DFT results

With a collision-limit estimate on CCSD(T)//PBE0-D3(BJ) with Lindemann falloff, we obtain for the gas-phase reaction SiH3OC(CF3)(CHC(CF3)(O)) → SiH3OC(CF3)(CHCO) + CF3 (remark: not checked against measurements) a lg(k_upper / s⁻¹) at 300 °C, 100 Pa of N₂ of -11.2.
Calculations on the gas-phase reaction Ir(CH2CHCH2)(CO)3 → Ir(CO)3 + CH2CHCH2 with a collision-limit estimate on r²SCAN-D4//PBE0-D3(BJ) with Lindemann falloff (remark: not checked against measurements) yield a lg(k_upper / s⁻¹) at 300 °C, 100 Pa of N₂ of -2.2.
With a collision-limit estimate on r²SCAN-D4//PBE0-D3(BJ) with Lindemann falloff, we obtain for the gas-phase reaction Ti(N(CH3)2)2Cl2 → Ti(N(CH3)2)Cl2 + N(CH3)2 (remark: not checked against measurements) a lg(k_upper / s⁻¹) at 300 °C, 100 Pa of N₂ of -8.9.
With a collision-limit estimate on PBE0-D3(BJ) with Lindemann falloff, we obtain for the gas-phase reaction Al(CH3O)Cl2 → AlCl2 + CH3O (remark: not checked against measurements) a lg(k_upper / s⁻¹) at 300 °C, 100 Pa of N₂ of -21.6.
Calculations on the gas-phase reaction Co(CO)4 → Co(CO)3 + CO with a collision-limit estimate on ωB97M(2)//PBE0-D3(BJ) with Lindemann falloff (remark: not checked against measurements; far from the other functionals) yield a lg(k_upper / s⁻¹) at 300 °C, 100 Pa of N₂ of -0.1.
Calculations on the gas-phase reaction Al(iPr-amd)(CH3)2 → Al(CH3CH(CH3)NC(CH3)NCHCH3)(CH3)2 + CH3 (iPr-amd: N,N'-diisopropylacetamidinate) with a collision-limit estimate on PBE0-D3(BJ) with Lindemann falloff (remark: not checked against measurements) yield a lg(k_upper / s⁻¹) at 300 °C, 100 Pa of N₂ of -8.3.
With a collision-limit estimate on ωB97M-V//PBE0-D3(BJ) with Lindemann falloff, we obtain for the gas-phase reaction cyclo[CH(SiI3)CHCHCHCH] → cyclo[CH(SiI2)CHCHCHCH] + I (remark: not checked against measurements) a lg(k_upper / s⁻¹) at 300 °C, 100 Pa of N₂ of -8.7.
With a collision-limit estimate on ωB97M(2)//PBE0-D3(BJ) with Lindemann falloff, we obtain for the gas-phase reaction CH3N(CH3)CH2CHCH2 → N(CH3)2 + CH2CHCH2 (remark: not checked against measurements) a lg(k_upper / s⁻¹) at 300 °C, 100 Pa of N₂ of -5.6.
Calculations on the gas-phase reaction NbCl4 → NbCl3 + Cl with a collision-limit estimate on r²SCAN-D4//PBE0-D3(BJ) with Lindemann falloff (remark: not checked against measurements) yield a lg(k_upper / s⁻¹) at 300 °C, 100 Pa of N₂ of -21.0.
With a collision-limit estimate on ωB97M-V//PBE0-D3(BJ) with Lindemann falloff, we obtain for the gas-phase reaction Al(N(CH3)2)2F → Al(N(CH3)2)(CH3N)F + CH3 (remark: not checked against measurements) a lg(k_upper / s⁻¹) at 300 °C, 100 Pa of N₂ of -13.4.
With a collision-limit estimate on ωB97M-V//PBE0-D3(BJ) with Lindemann falloff, we obtain for the gas-phase reaction AlH(CH3)F → Al(CH3)F + H (remark: not checked against measurements) a lg(k_upper / s⁻¹) at 300 °C, 100 Pa of N₂ of -16.4.
Calculations on the gas-phase reaction CO2 → CO + O with a collision-limit estimate on PBE0-D3(BJ) with Lindemann falloff (remark: not checked against measurements; the products need a change of spin) yield a lg(k_upper / s⁻¹) at 300 °C, 100 Pa of N₂ of -39.8.